Crystal, System, Theory, Remark, Result
amorphous In-Ga-Zn oxide (In:Ga:Zn = 2:1:3), "O atom (neighbours Ga at 1.88 Å (which has 4 O), Ga at 1.90 Å (5 O), Zn at 1.96 Å (4 O)), defect-free, quenched sample 3, 1 eV broadening, energy scale calibrated to ZnO's measured peak", r2SCAN with a full core hole, such values missed their lab check; a learned potential made the glass, "onset energy of the oxygen K-edge NEXAFS spectrum at the 0.25 Mb level 532.22 eV; O K-edge XAS intensity-weighted average energy (IWAE, 528–548 eV) 538.81 eV; O K-edge NEXAFS peak position (1st of 2) 534.5 eV; O K-edge absorption peak energy (2nd of 2 peaks) 538.3 eV"
single adatom of Fe at a step of type A (square microfacet) on Ni(111), -, RPBE, the same calculation in r2SCAN+rVV10 missed its lab check on metal adatoms, "adsorption energy of the adatom attached to the step from the lower terrace, free-atom reference (negative = bound) -4.224 eV"